Computed values

| formula | space group | system | method | remark | net spin moment of the cell [μB] | largest spin moment on one atom [μB] |
|---|---|---|---|---|---|---|
| ordered Cd0.25Zn0.75S0.75Se0.25 | Cm | Sb on the Se site, +1.6% biaxial strain in the (001) plane (indexed on the ordered cell), 1 in 4 | vdW-DF-cx | doubtful | 0.110 | 0.053 |
| B-Nb2O5 | C2/c | neutral Nb monovacancy, 28-atom supercell | AM05 | - | 5 | 1.098 |
| zinc-blende GeC | F-43m | As substituting for C, 1 in 16 | DFT (r2SCAN) | doubtful | 0.331 | 0.007 |
| ordered Sc0.75Al0.25N | R-3m | neutral Al monovacancy, 32-atom supercell | WC | doubtful: the moment doesn't fit the electron count, so bands are partly filled on this k-mesh | 0.853 | 0.106 |
| Al4TeSe2S | P3m1 | As substituting for Se (site 2 of 2), 1 in 8 | PBE+D3(BJ) | doubtful: the moment doesn't fit the electron count, so bands are partly filled on this k-mesh | 0.557 | 0.062 |
| ordered Sn0.0625Si0.4375Ge0.5 | I-4m2 | neutral H interstitial, 32-atom supercell | DFT (r2SCAN) | doubtful | 0.322 | 0.038 |
| beta-Si3N4 | - | neutral N monovacancy (site 1 of 2), 28-atom supercell | DFT (LDA) | doubtful | 0.167 | 0.011 |
| ordered Hf0.25Ti0.25Zr0.5O2 | I-42m | vanadium on the Hf site, substitution level 1/5 | r2SCAN+D3(BJ) | - | 1 | 0.927 |
| LiBSiO4 | I-4 | Ni on the B site, substitution level 1/5 | r2SCAN+rVV10 | - | 3 | 1.899 |
| TiVO4 | Cmmm | neutral Ti vacancy, 24-atom cell | WC | - | 0.000 | 0.000 |
| InGa2AlO6 | Cm | neutral Ga vacancy (4-fold site), 30-atom cell | DFT-PBEsol | - | 2.999 | 0.563 |
| SnGe2Si3N8 | C2 | neutral Ge vacancy, 28-atom cell | DFT (LDA) | - | 4 | 0.283 |
| TaAlPb2O6 | P4/mmm | neutral O monovacancy (next to 2 Ta), 30-atom supercell | MS2 | - | 0.041 | 0.003 |
| RbLuSe2 | R-3m | neutral Lu vacancy, 28-atom cell | DFT-PBE | doubtful | 2.127 | 0.171 |
| AgK2As | Cmcm | Sn on the As site, with 25% tin | DFT-PBE | - | 1 | 0.151 |
| beta-cristobalite SiO2 | I-42d | Ga on the Si site, +1% biaxial strain in the (001) plane, 1/8 doping | DFT-PBE | - | 1 | 0.122 |